{"compound": "VFeSb", "space_group": "F-43m", "system": "at 6 GPa", "method": "GW (G0W0 from PBE)", "calculated direct gap Eg,dir [eV]": 1.045}